DFT results

We ran transition-state theory on rev-vdW-DF2//r2SCAN+rVV10 on the reaction O-H* + MoCl5 → O-MoCl4* + HCl at a full inhibitor layer of 1,3-diisopropylimidazol-2-ylidene (bound by IiPr + H* → C9H17N2*; 0.7 per nm²) on non-crystalline SiO2 with 4.1 surface OH groups per square nanometer (1.45 nm² cell, gas at 10 Pa) (remark: not checked against measurements; one patch of a glass that a learned potential made; the slab has a lower form; with estimated vibrations) and found that its kB T² d ln k_des/dT for the gaseous product at 400 °C is 0.44 eV and its log10(k_des/s⁻¹) of the gaseous product at 400 °C is 11.0.